[PBEsol+DMFT] Ca2MgRu2 (space group Immm): largest long-lived d-shell local moment in the paramagnetic state = 0.078 μ_B, max. instantaneous d moment = 1.348 μ_B, quasiparticle mass enhancement 1/Z = 1.134
[PET-OMat-S (machine-learned potential)] Mn3 Si1 Te4 (space group I-42m) (remark: not the ground state): formation energy from the elements = 0.1 eV atom⁻¹
[PBEsol] Co5 Pd1 (space group P4/mmm), biaxial ε∥ = +3%, (110) plane: V/N = 11 Å3/atom
[r²SCAN] ordered Mo₀.₅W₀.₅O₃ (space group P4mm), biaxial ε∥ = -1%, (001) plane: softest optical mode frequency at q = 0 (negative if unstable) = -191.5 cm-1
[r²SCAN] Pb3SSe2 (space group C2/m), C2/m order: V/N = 29 Å3/atom
[PBEsol] Ag2 Ta5 V1 (space group P-4m2): calculated band gap = 0.0 eV
[LAK] Pt3 Ta1 (space group Pm-3m), biaxial ε∥ = +2%, (110) plane: DOS within ~0.2 eV of EF = 1.135 states/eV per atom, avg. Fermi velocity vF = 2.638 10⁵ m/s
[LDA] Fe3TlCd2 (space group P4/mmm): calculated band gap = 0.0 eV
[r²SCAN] Ba1 Co1 Ga6 (space group P4/mmm), under 5 GPa: V/N = 18 Å3/atom
[r²SCAN+rVV10] C₁₃H₁₀N₄Se₅ (space group C2) (remark: doubtful: it includes the strain energy of another functional's geometry): formation energy from the elements = 0.1 eV atom⁻¹
[WC] Cu1 Pt1 Zr4 (space group I422), biaxial ε∥ = +1%, (100) plane: DOS within ~0.2 eV of EF = 1.133 states/eV per atom
[r²SCAN] Ag1 Ge2 Sn1 Te4 (space group P2/m), -0.75% [010] uniaxial strain: longest Te bond length in the first coordination shell = 3.068 Å